| crystal | symmetry | case | method | remark | electron affinity [eV] | experiment |
|---|---|---|---|---|---|---|
| Ca2YW2O8(AsO4) | I41/a | (001) surface, ending in 2 O over Ca, from the bulk band edges | hybrid DFT (HSE06) | - | 3.00 | - |
| α-PbO2-type SnO2 | Pbcn | (023) surface, ending in SnO2 over SnO2, from the bulk band edges | hybrid DFT (HSE06) | - | 5.29 | SnO2 (P42/mnm): electron affinity = 4.8 eV |
| Ba₄Hf₃S₁₀ | #139 | (100) face, top layer Ba₄Hf₃S₁₀, then Ba₄Hf₃S₁₀, from the bulk band edges | r2SCAN+rVV10 | - | 4.04 | - |
| LiScSiO4 | Pnma | (100) surface, ending in Sc over 2 O, from the bulk band edges | hybrid DFT (HSE06) | - | -1.10 | - |
| HTT La₂NiO₄ | - | (101) face, top layer NiO, then O, from the bulk band edges | r2SCAN+U | - | 2.78 | - |
| (NH4)2PaF7 | P21/c | (001) surface, ending in half a plane of H over H, from the bulk band edges | hybrid DFT (HSE06) | - | 2.69 | - |
| Ni₄TiGeO₈ | #216 | (311) face, top layer half a plane of Ni, then 4 O and Ge, from the bulk band edges | hybrid DFT (HSE06) | - | 3.12 | - |
| fluorite CeO₂ | - | (331) face, top layer O, then Ce, from the bulk band edges | hybrid DFT (HSE06) | - | 3.05 | CeO2 (Fm-3m): electron affinity = 4 eV (from conduction band minimum versus vacuum) |
| alpha-Bi2O3 | P21/c | (10-1) surface, ending in Bi (out of BiO) over O (out of BiO) and Bi, from the bulk band edges | hybrid DFT (HSE06) | - | 1.98 | - |
| Sn(SCN)F | Pnma | (010) surface, ending in half a plane of Sn(SCN)F over Sn(SCN)F, from the bulk band edges | hybrid DFT (HSE06) | - | 2.43 | - |
| NaDySe2 | R-3m | (0001) surface, ending in half a plane of Na over Se, from the bulk band edges | hybrid DFT (HSE06) | 4f levels left out | 0.97 | - |
| NbV₃O₁₀ | #115 | (102) face, top layer 2 O (out of VO₃), then V, O (out of VO), NbO (out of NbO₃) and 2 O, from the bulk band edges | hybrid DFT (HSE06) | - | 5.37 | - |
| LiSrBS₃ | #62 | (001) face, top layer 3 S, then SrB, from the bulk band edges | DFT (r2SCAN) | - | 3.35 | - |
| ordered AgCd₀.₅Zn₁.₅GaS₄ | #1 | (010) face, top layer AgS, then GaS, from the bulk band edges | DFT (r2SCAN) | - | 4.30 | - |
| Sr2NiWO6 | I4/m | (001) surface, ending in half a plane of Sr2O2 over NiWO4, from the bulk band edges | hybrid DFT (HSE06) | - | 0.21 | - |
| Ba₆As₂PN | #14 | (011) face, top layer half a plane of Ba, then BaAs, from the bulk band edges | hybrid DFT (HSE06) | - | 1.18 | - |